optPBE-vdW predicts that Sc2AlN3 in #10 has a harmonic average of the effective mass of holes over crystal directions of 0.330 m_e.
LDA gives Sb4SSeTe4 in #6 (remark: doubtful: the gap is so narrow that the bands may be inverted) a harmonic average of the effective mass of holes over crystal directions of 0.144 m_e.
HSE06 gives ordered Mg0.25Zn0.75F2 in #71 (remark: doubtful) a harmonic average of the effective mass of holes over crystal directions of 1.789 m_e.
vdW-DF-cx predicts that Ca6Sn2O in #225 (remark: doubtful: the gap is so narrow that the bands may be inverted) has a harmonic average of the effective mass of holes over crystal directions of 0.377 m_e.